3C-SiC [F-43m] was studied in PET-OMAD-S (machine-learned potential), where its energy relative to the R3m structure equals -2.13 meV/atom.

Within Stillinger-Weber (force field), 4H-ZnS [P63mc] (started as P63mc) is found to have an energy relative to the R3m structure of 0.00 meV/atom.